Simulation summary

## Si dangling bond with C, C, N back bonds plus an extra Br, near the interface of nitrided SiO2 and 4H-SiC(11-20), 0.7 Å into the 4H-SiC from interface 2
hybrid DFT (HSE06) results
remark: one site in one model; the site was built around H, so may be tight; a lower structure may be missing; not checked against measurements
passivation reaction energy referenced to Br2 molecules, with the Fermi level at midgap of 4H-SiC (negative = exothermic): -1.58 eV
passivation energy ΔE_pass with HBr as precursor and 1/2 H2 as by-product (negative = exothermic), E_F at midgap of 4H-SiC: -1.04 eV